Task: estimate the ωB97M-V//ωB97X-D3(BJ) result for the gas-phase dissociation IrH(chd)⁻ → IrH⁻ + chd (chd: 1,3-cyclohexadiene) (remark: not checked against measurements).
Answer: reaction energy for dissociation at 0 K 2.34 eV

Task: estimate the ωB97M-V//ωB97X-D3(BJ) result for the gas-phase dissociation Mo(O)Me⁺ → MoO + CH3⁺ (remark: not checked against measurements).
Answer: reaction energy for dissociation at 0 K 5.10 eV

Q: What does ωB97M-V//ωB97X-D3(BJ) give for the gas-phase dissociation NiF(dmap)⁺ → NiF + dmap⁺ (rearranged) (dmap: 1-dimethylamino-2-propoxo) (remark: not checked against measurements)?
A: The reaction energy for dissociation at 0 K is 0.85 eV.

Task: estimate the ωB97M-V//ωB97X-D3(BJ) result for bond cleavage in isolated SnH(OH)₂⁻ giving SnH(OH) + OH⁻ (remark: not checked against measurements).
Answer: reaction energy for dissociation at 0 K 3.04 eV

Task: estimate the ωB97M-V//ωB97X-D3(BJ) result for the gas-phase dissociation SnBr3⁻ → SnBr2⁻ + Br (remark: not checked against measurements).
Answer: reaction energy for dissociation at 0 K 3.66 eV

Q: What does ωB97M-V//ωB97X-D3(BJ) give for the unimolecular decomposition of the free FeOCl cation to O + FeCl⁺ (remark: not checked against measurements; unsure, as CCSD(T) disagrees; the double hybrid and the other functionals disagree)?
A: The reaction energy for dissociation at 0 K is 1.75 eV.

Task: estimate the ωB97M-V//ωB97X-D3(BJ) result for the gas-phase dissociation SnMe3(OH)⁺ → SnMe2(OH)⁺ + CH3 (remark: not checked against measurements).
Answer: reaction energy for dissociation at 0 K 0.70 eV

Q: What does ωB97M-V//ωB97X-D3(BJ) give for the gas-phase dissociation GaMe(nPr)⁺ → GaMe⁺ + nPr (remark: not checked against measurements)?
A: The reaction energy for dissociation at 0 K is 3.28 eV.

Task: estimate the ωB97M-V//ωB97X-D3(BJ) result for the unimolecular decomposition of the free TiF₂Cl cation to Cl + TiF₂⁺ (remark: not checked against measurements).
Answer: reaction energy for dissociation at 0 K 3.21 eV

Task: estimate the ωB97M-V//ωB97X-D3(BJ) result for the gas-phase dissociation W(NH2)⁻ → W⁻ + NH2 (remark: not checked against measurements).
Answer: reaction energy for dissociation at 0 K 3.43 eV

Q: What does ωB97M-V//ωB97X-D3(BJ) give for the gas-phase dissociation TiCp2⁺ → TiCp⁺ + Cp (remark: not checked against measurements)?
A: The reaction energy for dissociation at 0 K is 4.45 eV.

Task: estimate the ωB97M-V//ωB97X-D3(BJ) result for the gas-phase dissociation GeMe3(NH2)⁺ → GeMe3 + NH2⁺ (remark: not checked against measurements).
Answer: reaction energy for dissociation at 0 K 6.47 eV

Q: What does ωB97M-V//ωB97X-D3(BJ) give for the gas-phase dissociation HNEtMe⁺ → C2H5 + NHMe⁺ (rearranged) (parent molecule: ethylmethylamine) (remark: not checked against measurements)?
A: The reaction energy for dissociation at 0 K is 1.33 eV.

Q: What does ωB97M-V//ωB97X-D3(BJ) give for the Cl⁻ + ZrCl(NH₂) dissociation channel of isolated ZrCl₂(NH₂)⁻ (remark: not checked against measurements; a ground state's spin is unsure)?
A: The reaction energy for dissociation at 0 K is 2.80 eV.

Task: estimate the ωB97M-V//ωB97X-D3(BJ) result for the gas-phase dissociation In(MeCp)⁻ → In + MeCp⁻ (remark: not checked against measurements; more diffuse functions might bind the anion more; the ion is at best metastable).
Answer: reaction energy for dissociation at 0 K 1.19 eV

Q: What does ωB97M-V//ωB97X-D3(BJ) give for the gas-phase dissociation Rh(acac)(cod)⁺ → Rh(acac) + cod⁺ (acac: acetylacetonato, cod: 1,5-cyclooctadiene) (remark: not checked against measurements; a ground state's spin is unsure; spin-contaminated)?
A: The reaction energy for dissociation at 0 K is 5.28 eV.

Q: What does ωB97M-V//ωB97X-D3(BJ) give for the gas-phase dissociation ZrCl3(StBu)⁺ → ZrCl3⁺ + StBu (remark: not checked against measurements)?
A: The reaction energy for dissociation at 0 K is 2.57 eV.

Task: estimate the ωB97M-V//ωB97X-D3(BJ) result for the gas-phase dissociation W(O)Me2⁻ → W(O)Me⁻ + CH3 (remark: not checked against measurements).
Answer: reaction energy for dissociation at 0 K 3.02 eV

Q: What does ωB97M-V//ωB97X-D3(BJ) give for the gas-phase dissociation SiH2Ph⁻ → SiHPh⁻ + H (remark: not checked against measurements)?
A: The reaction energy for dissociation at 0 K is 3.19 eV.

Task: estimate the ωB97M-V//ωB97X-D3(BJ) result for cleavage of free Sc(OH)₃⁺ into Sc(OH)₂ and OH with the charge remaining on Sc(OH)₂ (remark: not checked against measurements).
Answer: reaction energy for dissociation at 0 K 1.29 eV

Q: What does ωB97M-V//ωB97X-D3(BJ) give for the gas-phase dissociation ZrCl2(NEtMe)⁺ (rearranged) → ZrCl(NEtMe)⁺ (rearranged) + Cl (remark: not checked against measurements)?
A: The reaction energy for dissociation at 0 K is 4.66 eV.

Q: What does ωB97M-V//ωB97X-D3(BJ) give for the gas-phase dissociation AlMe2(iPr)⁻ → AlMe2 + iPr⁻ (remark: not checked against measurements; the ion is at best metastable)?
A: The reaction energy for dissociation at 0 K is 3.36 eV.

Q: What does ωB97M-V//ωB97X-D3(BJ) give for MoS⁻ formation by gas-phase elimination of atomic Cl from MoSCl⁻ (remark: not checked against measurements)?
A: The reaction energy for dissociation at 0 K is 4.94 eV.

Task: estimate the ωB97M-V//ωB97X-D3(BJ) result for gas-phase fragmentation of the VF⁻ anion to V⁻ and atomic F (remark: not checked against measurements).
Answer: reaction energy for dissociation at 0 K 6.04 eV

Task: estimate the ωB97M-V//ωB97X-D3(BJ) result for the neutral loss of ScHCl from rearranged gaseous ScHCl₂⁺ yielding Cl⁺ (remark: not checked against measurements).
Answer: reaction energy for dissociation at 0 K 9.03 eV

Task: estimate the ωB97M-V//ωB97X-D3(BJ) result for SeO⁻ formation by gas-phase elimination of atomic O from SeO₂⁻ (remark: not checked against measurements).
Answer: reaction energy for dissociation at 0 K 4.47 eV

Q: What does ωB97M-V//ωB97X-D3(BJ) give for the gas-phase dissociation RhCp(CO)(py)⁺ → RhCp(CO) + pyridine⁺ (py: pyridine) (remark: not checked against measurements; a ground state's spin is unsure)?
A: The reaction energy for dissociation at 0 K is 4.62 eV.

Q: What does ωB97M-V//ωB97X-D3(BJ) give for the gas-phase dissociation SiEt4⁺ → SiEt3⁺ + C2H5 (remark: not checked against measurements)?
A: The reaction energy for dissociation at 0 K is 1.05 eV.

Task: estimate the ωB97M-V//ωB97X-D3(BJ) result for the gas-phase dissociation SF5Br⁺ → SF5⁺ + Br (remark: not checked against measurements).
Answer: reaction energy for dissociation at 0 K 0.46 eV

Task: estimate the ωB97M-V//ωB97X-D3(BJ) result for the gas-phase dissociation WCl⁺ → W⁺ + Cl (remark: not checked against measurements; includes a large, rough spin-orbit shift).
Answer: reaction energy for dissociation at 0 K 3.95 eV

Task: estimate the ωB97M-V//ωB97X-D3(BJ) result for the gas-phase dissociation AlH(PH3)⁺ → Al(PH3)⁺ + H (remark: not checked against measurements).
Answer: reaction energy for dissociation at 0 K 1.20 eV

Q: What does ωB97M-V//ωB97X-D3(BJ) give for gas-phase fragmentation of the CrF⁻ anion to Cr⁻ and atomic F (remark: not checked against measurements)?
A: The reaction energy for dissociation at 0 K is 5.32 eV.